Computed values

1. Nb$_{10}$Pb$_7$ (P-31m, #162), -2.4% biaxial strain in the (0001) plane, other dimensions held: r2SCAN-L DOS near E$_F$ (about ±0.4 eV) 0.642 states/eV per atom
2. MgZn$_3$Hg$_2$Te$_6$ (C2, #5), +1.6% biaxial strain in the (001) plane: r2SCAN electron band mass 0.09 m_e
3. Cs$_2$TiClBr$_5$ (I4mm, #107): r2SCAN bulk modulus K 12 GPa
4. CuAl2-type dimolybdenum boride, +1% uniaxial strain along [001], other dimensions held: vdW-DF3-opt1 DOS near E$_F$ (about ±0.2 eV) 0.709 states/eV per atom
5. Ba$_3$Sc$_2$Bi$_4$ (C2/m, #12), +1.5% biaxial strain in the (100) plane: WC calculated E$_g$ 0.39 eV
6. Cu2Ag (C2/m): r2SCAN shortest interatomic distance involving Ag 2.690 angstrom
7. TaMo$_3$ (Immm, #71): BEEF-vdW DOS near E$_F$ (about ±0.2 eV) 0.472 states/eV per atom
8. silver arsenate (Ag$_3$AsO$_4$) (P-43n, #218): r2SCAN+D4 DOS near E$_F$ (about ±0.4 eV) 0.249 states/eV per atom
9. InGe$_2$ (I4/mmm, #139): PBEsol mass density 6.863 g/cc, average distance from each atom to its closest neighbor 2.940 angstrom, cell parameter a 3.154 angstrom, lattice parameter c 12.65 angstrom, average of the 12 shortest interatomic distances from the Ge site 3.061 angstrom
10. Zn$_2$InSb$_2$ (I4/mmm, #139): LDA DOS near E$_F$ (about ±0.2 eV) 0.327 states/eV per atom
11. Sn$_2$CSi$_5$ (Cmm2, #35): SevenNet-0 (machine-learned potential) (remark: without LO-TO splitting) highest phonon wavenumber at q = 0 (without LO–TO splitting) 593 cm-1
12. CdAl$_4$Se$_7$ (C2/c, #15): SevenNet-0+D3(BJ) (machine-learned potential) lowest zone-centre optic mode frequency (negative when imaginary) -35.29 cm-1